Simulation summary

Task: estimate the LDA result for CaMg5As4 (space group P-3m1).
Answer: enthalpy of formation -0.81 eV per atom

Task: estimate the PET-OMAD-S (machine-learned potential) result for CdAu4As2 (space group R-3m).
Answer: enthalpy of formation 0.15 eV per atom

Q: What does SevenNet-0 (machine-learned potential) give for Mg5S3Se2 (space group Cm)?
A: The enthalpy of formation is -1.35 eV per atom.

Task: estimate the SCAN+rVV10 result for TaCu2Al5 (space group I4/mmm) (remark: doubtful: it includes the strain energy of another functional's geometry).
Answer: enthalpy of formation -0.24 eV per atom

Q: What does PET-MAD-S 1.6+D3(BJ) (machine-learned potential) give for Mg4SeSTe2 (space group Aem2)?
A: The enthalpy of formation is -1.31 eV per atom.

Task: estimate the optPBE-vdW result for BaAgP (space group P63/mmc).
Answer: enthalpy of formation -0.82 eV per atom

Task: estimate the r2SCAN result for In7Sn2 (space group P-31m).
Answer: enthalpy of formation 0.06 eV per atom

Task: estimate the PBEsol result for vanadium monosulfide (space group P63mc).
Answer: enthalpy of formation -0.51 eV per atom
Measurements on VS (B8, P63/mmc) find a formation enthalpy of -188 kJ/mol (298 K).

Q: What does r2SCAN give for Hf4NbC4 (space group I4/m)?
A: The enthalpy of formation is -0.99 eV per atom.

Task: estimate the MS-B86bl result for Na2Ta2Se3S (space group P3m1).
Answer: enthalpy of formation -0.95 eV per atom

Q: What does LDA give for AgInSn (space group C2/m) (remark: doubtful: it includes the strain energy of another functional's geometry)?
A: The enthalpy of formation is 0.04 eV per atom.

Task: estimate the PET-OMAD-S (machine-learned potential) result for SnSi6C2Ge5 (space group R3m).
Answer: enthalpy of formation 0.25 eV per atom

Task: estimate the SCAN result for Hf2CrMn (space group Fm-3m).
Answer: enthalpy of formation -0.06 eV per atom

Task: estimate the r2SCAN result for NaAg2AlH6 (space group Fm-3m).
Answer: enthalpy of formation 0.34 eV per atom

Q: What does PBEsol give for MgSnO2 (space group Pmmn)?
A: The enthalpy of formation is -1.78 eV per atom.

Task: estimate the r2SCAN+D3(BJ) result for Al2CF2 (space group R-3m).
Answer: enthalpy of formation -1.93 eV per atom